Simulation summary

Q: What does PBEsol give for P at the symmetric (11-23)[1-100] tilt GB in Ru (hcp) (solute concentration per unit boundary area: 1.21 nm⁻²) (remark: the same calculation in r2SCAN missed its lab check)?
A: The min. E_seg, E(most stable segregation site) − E(most stable site in bulk Ru) is -1.69 eV.